Simulation summary

| formula | symmetry | functional | nearest-neighbour Rh-Rh distance [Å] | minimum Rh-Si distance [Å] |
|---|---|---|---|---|
| Rh2Si | Pnma | rev-vdW-DF2 | 2.780 | 2.404 |